compound & case & functional & remark & metastable charge-state transition level (6+/5+) referenced to the VBM [eV] & metastable charge-state transition level (6+/5+) under the CBM [eV] \\
\hline
monoclinic hafnium(IV) oxide & Si–C complex (Si(Hf)–C(O)) & HSE06 & C_O–Si_Hf(+6) has rearranged away from the named sites; C_O–Si_Hf(+6) may not be converged & 2.69 & 3.00 \\